First-principles data

With HISS, we obtain for an O vacancy decorated with 2 H atoms close to the a-Al2O3/bixbyite-In2O3(001) interface (at a depth of 2.4 Å from interface 1 in bixbyite In2O3) (remark: one site in one model; one charge is only metastable; the same calculation in HSE06 missed its lab check) an ε(+2/0) − E_VBM of bixbyite In2O3 of 4.01 eV.